First-principles data

According to unimolecular rate theory on PBE0-D3(BJ), gaseous Ir(CH2CHCH2)(CO)3 (10 Pa in 100 Pa N2) (remark: the same calculation in ωB97M-V missed its lab check on main-group rates) has a log10 of an upper bound on the total one-step unimolecular decomposition rate in s⁻¹ (100 °C) of 4.1, a log10 of an upper bound on the total one-step unimolecular decomposition rate in s⁻¹ (200 °C) of 5.6, a log10 of an upper bound on the total one-step unimolecular decomposition rate in s⁻¹ (300 °C) of 6.3 and a log10 of an upper bound on the total one-step unimolecular decomposition rate in s⁻¹ (400 °C) of 6.6.

According to scalar-relativistic MP2, the isolated neutral Ca–Sc diatomic system (pair energy minus the sum of the isolated-atom energies, lowest state found) (remark: not checked against measurements; less sure, as one determinant describes the pair poorly) has an interaction energy (0.6 Å apart) of 539.5 eV, an interaction energy (2 Å apart) of 3.697 eV and an interaction energy (2.2 Å apart) of 2.902 eV.